DFT results

PBE gives MgRuAs2 (magnesium ruthenium arsenide) (R3m) a density of states within about 0.2 eV of the Fermi level of 0.918 states/eV per atom and a mean Fermi velocity of 3.299 10⁵ m/s.
r2SCAN+rVV10 predicts that Hf3Zr2Se10 (hafnium zirconium selenide) (P-3m1) has a calculated band gap of 0.66 eV.
PBEsol predicts that Fe4Ni3 (Immm) (-3.6% biaxial strain in the (001) plane, other dimensions held) has a density of states within about 0.2 eV of the Fermi level of 0.874 states/eV per atom, a spin polarisation near the Fermi level of -4.00 %, a largest spin moment on one atom of 2.346 μB, an energy relative to the unstrained cell of 49.35 meV/atom and a mean in-plane stress, positive in tension of -21.39 GPa.
As measured, SnO2 (P42/mnm) has a band gap of 3.54 eV. LAK gives fluorite-type SnO2 (Fm-3m) a calculated band gap of 1.02 eV.